Calculated properties

cubic ordered ZnSe0.25S0.75 (P-43m, #215), Bi substitutional on Se, chemically ordered alloy by r2SCAN meta-GGA (remark: the spin is unsure; this charge state isn't settled) -> m_loc(Bi), q = +1, PAW-sphere projection 0.86 Bohr magnetons, m_loc(Bi), q = 0, PAW-sphere projection 0.43 Bohr magnetons